O_Se/V_Se complex (vacancy on the opposite side of the layer) in free-standing monolayer 2H-MoSe₂ | hybrid DFT (HSE06) (remark: a lower bound, as the guest's own compounds aren't counted; not checked against measurements) | defect formation energy in the neutral charge state, Mo-rich limit, O₂ gas as the O reservoir: -0.84 eV | defect formation energy in the neutral charge state, Se-rich limit, O₂ gas as the O reservoir: 1.47 eV